Calculated properties

Formula & Space group & Method & Remark & Surface energy per unit area [J m⁻²] \\
\hline
Tb4TeS3(10-13) surface & P63/mmc, hexagonal & r2SCAN+rVV10 & - & 1.20 \\
RbAuS3(130) surface & C2/c, monoclinic & r2SCAN+rVV10 & - & 0.27 \\
CaGdPd2As2(011) surface & Pmn21, orthorhombic & r2SCAN & - & 0.93 \\
Ag6Au7(10-11) surface & R-3m, rhombohedral & r2SCAN & perhaps lowered by a distortion & 0.84 \\